DFT results

[PBE] RuIrZnSn (P4mm): N(E) within ~0.2 eV of EF = 0.363 states/eV per atom, Fermi-surface average of vF = 5.865 10⁵ m/s
[PBEsol] (100)-oriented Ti4CN surface (I-4m2), film thickness 8.3 Å: N(E) within ~0.2 eV of EF = 0.567 states/eV per atom
[PBE+D3(BJ)] 4H-NbSe2, 2D sheet, 2-layer slab: N(E) within ~0.2 eV of EF = 0.859 states/eV per atom
[PBEsol] (001)-oriented Ni3Sn2Sb2 surface (C2/m), film thickness 5.1 Å: N(E) within ~0.2 eV of EF = 0.569 states/eV per atom